Relaxed structures from a DFT study of Al on In's site next to N on O's site in In2O3 (Ia-3); on the In site with 6 O at a mean 2.19 Å

They can include metastable forms, forms that only their symmetry keeps from distorting, and reference structures, such as a clean host or a free molecule. Many lattices were held, and may come from another functional. Learned potentials proposed many of the starting structures, and made any amorphous part.

A supercell with the defect (1 Al, 63 In, 1 N and 95 O atoms, charge +2, net moment 1 μB), relaxed in HSE06:
160
Lattice="0 -10.157 -10.157 0 -10.157 10.157 -10.157 0 10.157" pbc="T T T"
In -2.215 -10.151 -7.604
In -0.006 -7.615 -7.27
O -0.97 -11.566 -6.433
O -1.44 -8.821 -6.026
In -2.5 -12.365 -5.101
O -1.406 -13.897 -4.099
O -3.764 -8.811 -4.057
O -4.007 -11.625 -3.732
O -1.308 -11.123 -3.655
O -0.969 -6.494 -3.737
N -6.537 -10.104 -2.915
In -2.169 -15.253 -2.541
In -2.843 -10.17 -2.524
In -2.166 -5.045 -2.539
In -0.01 -17.762 -2.195
In -4.951 -12.78 -2.249
O -6.158 -10.888 -1.862
O -3.701 -14.3 -1.398
O -1.325 -9.168 -1.42
O -0.949 -13.828 -1.343
O -4.062 -8.722 -1.313
O -0.939 -3.599 -1.34
O -1.416 -16.585 -0.966
O -3.653 -11.512 -0.957
O -1.408 -6.395 -0.984
In -0.013 -20.281 0.009
In -5.077 -15.224 0.018
In -2.51 -13.051 0.011
In -7.666 -12.351 -0.006
In -4.983 -10.128 0.041
In -2.498 -7.927 0.019
In -0.003 -5.066 -0.011
In -2.545 -2.865 -0.003
O -6.49 -8.831 0.923
O -3.668 -16.578 0.996
O -1.413 -11.496 0.966
O -3.65 -6.407 0.97
O -1.415 -1.326 0.957
O -6.063 -11.565 1.211
O -0.986 -18.884 1.347
O -4.111 -13.804 1.34
O -0.964 -8.736 1.337
O -4.108 -3.638 1.344
O -1.339 -14.273 1.427
O -8.821 -11.116 1.382
O -3.715 -9.156 1.449
O -6.425 -6.062 1.412
O -1.346 -4.097 1.41
In -5.082 -7.597 2.194
In -0.02 -2.533 2.189
In -2.884 -15.24 2.542
In -2.191 -10.166 2.536
In -7.284 -10.14 2.51
In -2.885 -5.066 2.536
In -5.088 -12.699 2.855
In -0.035 -7.59 2.856
In -5.08 -2.541 2.894
O -3.751 -11.136 3.633
O -8.823 -9.187 3.643
O -1.354 -16.214 3.66
O -6.425 -14.283 3.66
O -9.189 -13.799 3.718
O -0.989 -11.593 3.73
O -6.063 -8.739 3.708
O -4.11 -6.498 3.734
O -1.352 -6.041 3.656
O -6.425 -4.097 3.661
O -3.755 -0.966 3.683
O -4.126 -16.683 3.757
O -6.506 -11.514 4.035
O -3.669 -13.905 4.097
O -1.426 -8.809 4.103
O -8.74 -6.416 4.102
O -3.648 -3.737 4.105
In -0.036 -10.17 5.033
In -2.541 -17.444 5.084
In -5.079 -15.256 5.066
In -0.001 -15.231 5.069
In -7.613 -13.048 5.067
In -2.566 -12.36 5.073
In -10.138 -10.158 5.081
In -5.087 -10.154 5.057
In -7.618 -7.958 5.073
In -2.552 -7.275 5.075
In -5.081 -5.084 5.063
In -0.015 -5.055 5.066
In -7.635 -2.86 5.106
In -5.101 -0.091 5.17
O -1.419 -13.882 6.041
O -8.707 -11.51 6.046
O -3.667 -8.816 6.047
O -6.479 -16.78 6.119
O -6.501 -6.419 6.052
O -6.048 -13.888 6.419
O -4.136 -11.59 6.406
O -9.174 -8.735 6.419
O -0.943 -6.53 6.405
O -6.035 -3.66 6.41
O -3.708 -16.175 6.492
O -8.8 -14.288 6.491
O -1.361 -11.112 6.496
O -6.416 -9.187 6.484
O -3.723 -6.044 6.499
O -8.81 -4.068 6.5
In -10.133 -12.698 7.281
In -0.012 -12.682 7.253
In -5.082 -7.606 7.274
In -4.948 -17.672 7.367
In -7.278 -15.251 7.63
In -7.947 -10.154 7.617
In -2.909 -10.152 7.615
In -7.268 -5.057 7.609
In -5.083 -12.703 7.96
In -10.134 -7.606 7.954
O -8.803 -16.244 8.737
O -3.722 -14.261 8.736
O -6.417 -11.123 8.749
O -1.339 -9.185 8.723
O -8.8 -6.023 8.732
O -9.045 -1.298 8.707
O -6.033 -16.639 8.832
O -9.174 -11.571 8.816
O -4.123 -8.722 8.827
O -6.047 -6.447 8.82
O -8.717 -19.06 9.043
O -6.468 -3.597 9.148
O -6.502 -13.888 9.181
O -3.666 -11.49 9.182
O -8.713 -8.8 9.191
In -7.618 -17.472 10.126
In -10.147 -15.249 10.17
In -5.081 -15.209 10.18
In -7.615 -12.351 10.165
In -10.139 -10.153 10.155
In -5.087 -10.155 10.175
In -2.558 -7.952 10.164
In -7.612 -7.261 10.165
O -8.73 -13.904 11.133
O -8.744 -3.72 11.107
O -6.504 -8.797 11.205
O -9.172 -16.694 11.482
O -6.056 -11.569 11.524
O -9.191 -6.48 11.495
O -8.815 -11.131 11.59
O -3.752 -9.182 11.599
O -6.424 -6.037 11.585
In -10.152 -12.704 12.35
In -5.09 -7.632 12.394
In -7.952 -15.239 12.696
In -7.286 -10.172 12.722
In -7.972 -5.056 12.677
O -8.847 -9.165 13.799
O -9.183 -13.797 13.906
O -6.086 -8.773 14.055
O -8.757 -6.383 14.247
O -6.528 -11.503 14.3
In -7.705 -7.91 15.161
O -8.772 -11.399 16.278
O -9.078 -8.803 16.606
Al -8.416 -10.121 17.72
